Computed values

Task: estimate the r²SCAN-D4//ωB97X-D3(BJ) result for the IrCl + F⁺ + 2e⁻ channel in the electron ionization of gas-phase IrFCl (remark: not checked against measurements).
Answer: minimum energy thermochemically required for the reaction at 0 K 22.40 eV

Task: estimate the r²SCAN-D4//ωB97X-D3(BJ) result for the dissociative attachment process e + CoO(OH) → O⁻ + Co(OH) in the gas phase (remark: not checked against measurements).
Answer: minimum energy thermochemically required for the reaction at 0 K 3.46 eV

Q: What does ωB97M-V//ωB97X-D3(BJ) give for the gas-phase dissociative ionization e⁻ + Se(NMe2)2 → Se(NMe2)⁺ + NMe2 + 2 e⁻ (remark: not checked against measurements)?
A: The minimum energy thermochemically required for the reaction at 0 K is 9.53 eV.

Q: What does PBE0-D3(BJ)//ωB97X-D3(BJ) give for the gas-phase ion-pair formation e⁻ + AlCl3(NH3) → AlCl2(NH3)⁺ + Cl⁻ + e⁻ (remark: not checked against measurements)?
A: The minimum energy thermochemically required for the reaction at 0 K is 7.91 eV.

Q: What does B2GP-PLYP-D3(BJ)//ωB97X-D3(BJ) give for the gas-phase dissociative ionization e⁻ + TaEtCl4 → TaCl4 + C2H5⁺ + 2 e⁻ (remark: not checked against measurements)?
A: The minimum energy thermochemically required for the reaction at 0 K is 10.41 eV.

Q: What does ωB97M-V//ωB97X-D3(BJ) give for the gas-phase dissociative ionization e⁻ + MoO(Me-amd) → Mo(Me-amd) + O⁺ + 2 e⁻ (Me-amd: N,N'-dimethylacetamidinato) (remark: not checked against measurements)?
A: The minimum energy thermochemically required for the reaction at 0 K is 20.86 eV.

Q: What does PBE0-D3(BJ)//ωB97X-D3(BJ) give for the BF + I⁺ + 2e⁻ channel in the electron ionization of gas-phase BFI (remark: not checked against measurements)?
A: The minimum energy thermochemically required for the reaction at 0 K is 11.98 eV.

Task: estimate the r²SCAN-D4//ωB97X-D3(BJ) result for the gas-phase dissociative ionization e⁻ + RhMeF2 → RhMeF⁺ + F + 2 e⁻ (remark: not checked against measurements).
Answer: minimum energy thermochemically required for the reaction at 0 K 13.10 eV

Task: estimate the B2GP-PLYP-D3(BJ)//ωB97X-D3(BJ) result for the dissociative attachment process e + RhH(OAc)2 → H⁻ + Rh(OAc)2 in the gas phase (remark: not checked against measurements).
Answer: minimum energy thermochemically required for the reaction at 0 K 2.06 eV

Q: What does PBE0-D3(BJ)//ωB97X-D3(BJ) give for NH2⁻ formation from WF2(NH2) by gas-phase DEA with loss of neutral WF2 (remark: not checked against measurements; a ground state's spin is unsure)?
A: The minimum energy thermochemically required for the reaction at 0 K is 3.38 eV.

Q: What does PBE0-D3(BJ)//ωB97X-D3(BJ) give for the gas-phase dissociative electron attachment e⁻ + CH2NMe2 → MeN=CH2 + CH3⁻ (parent molecule: dimethylaminomethyl radical) (remark: not checked against measurements)?
A: The minimum energy thermochemically required for the reaction at 0 K is 1.08 eV.

Q: What does B2GP-PLYP-D3(BJ)//ωB97X-D3(BJ) give for the gas-phase dissociative ionization e⁻ + AlH2(PH3) → AlH2⁺ + PH3 + 2 e⁻ (remark: not checked against measurements)?
A: The minimum energy thermochemically required for the reaction at 0 K is 7.63 eV.